crystal	symmetry	system	measured	functional	remark	result
VGe	P213, #198	-	-	PBEsol	-	V/N 14.0 Å³ per atom
LiTiNO	P-6m2	-	-	WC	-	theoretical minimum direct band gap 0.653 eV
Si2ClF5	I4mm, #107	-	-	LDA	doubtful: it relaxed to a cell whose proportions differ from the given one's by over 8%; without LO-TO splitting	ω_max(Γ) 870 1/cm
CaGa2O4	Cmcm	-	-	LDA	-	hole effective mass mh* harmonically averaged over directions 1.153 m0
Ga4NP2Sb	Pmm2, #25	-	-	LDA	-	formation energy -0.20 eV atom⁻¹
fcc Pd	-	ε_[110] = +2.4%, uniaxial	-	HSE06	-	near-Fermi-level density of states (DOS, window half-width ≈ 0.2 eV) 1.507 states/eV per atom; average electron speed at the Fermi level 3.764 10⁵ m/s
InZrCu4	F-43m, #216	-	-	r2SCAN	-	formation energy -0.16 eV atom⁻¹
CaTiO3	Imma	-	CaTiO3 (orthorhombic perovskite, Pnma): smallest direct gap = 3.5 eV (Gamma-Gamma, approximate)	HSE06	-	theoretical minimum direct band gap 3.839 eV